r²SCAN gives Ga5As3S3 (space group #25) a modulus of rigidity (G) of 30.5 GPa, a modulus of elasticity in tension of 76.4 GPa, a lateral contraction ratio ν of 0.25, a D_calc of 4.42 g/cm^3, a bulk modulus under hydrostatic loading of 50.9 GPa and an elastic anisotropy (universal index) of 1.1. r²SCAN predicts that NdAuPb (space group #194) has a D_calc of 11.5 g/cm^3. HSE06 predicts that Y4NiTe3 (space group #65) has a maximum absolute site-projected moment within Ni spheres of 0.36 μ_B and a maximum absolute site-projected moment within Y spheres of 0.13 μ_B. r²SCAN gives Ca2PdScO6 (space group #14) a number of electrons in occupied 4d states per Pd atom of 7.6, an occupied Pd 4d band center relative to the Fermi level of -4.30 eV, a number of electrons in occupied 3d states per Sc atom of 1.3, an occupied Sc 3d band center relative to the Fermi level of -2.60 eV, a number of electrons in occupied 2p states per O atom of 5.0 and an occupied O 2p band center relative to the Fermi level of -2.07 eV. r²SCAN gives Zr4Ru2N (space group #227) a number of electrons in occupied 4d states per Zr atom of 2.8, an occupied Zr 4d band center relative to the Fermi level of -2.46 eV, a number of electrons in occupied 4d states per Ru atom of 7.3, an occupied Ru 4d band center relative to the Fermi level of -2.45 eV, a number of electrons in occupied 2p states per N atom of 4.1 and an occupied N 2p band center relative to the Fermi level of -4.70 eV. r²SCAN gives YRhGaAl4 (space group #123) an interband contribution to ε_2 at 3 eV of 17 and an interband contribution to ε_2 at 5 eV of 11. r2SCAN+rVV10 gives KNaCuBr4 (space group #2) a net magnetic moment μ of 0.00 μB/atom. r2SCAN+U gives BaCr(PO4)2 (space group P-3) an absolute value of the nuclear quadrupole coupling constant of chromium of 29.9 MHz, a highest nuclear quadrupole resonance frequency of chromium of 15.0 MHz, a main component V_zz of the EFG tensor at P of -2.16 ×10²¹ V/m² and an EFG asymmetry parameter η at the P site of 0.00. r²SCAN predicts that X2-Lu2SiO5 (space group C2/c) has an electron DOS effective mass of 0.47 m₀, an effective density of states in the conduction band at 300 K of 8.2e+18 cm⁻³, an energy offset of the second conduction band from the first of 0.96 eV, an effective mass (holes) of 4.0 m₀, a m_dh* of 9.7 m₀ and a N_V (300 K) of 7.5e+20 cm⁻³. r²SCAN predicts that LaIrSi (space group #14) has a C_abs/V of a small sphere in water (400–700 nm) of 12 μm²/μm³ and a C_abs/V of a small sphere in water (700–1350 nm) of 5.3 μm²/μm³. r²SCAN gives Ni2IrGa3 (space group #123) a resistivity–mean free path product along the worst axis of 12.5 ×10⁻¹⁶ Ω m². r²SCAN predicts that LiNbO3-type LiOsO3 has a net magnetic moment μ of 0.00 μB/atom.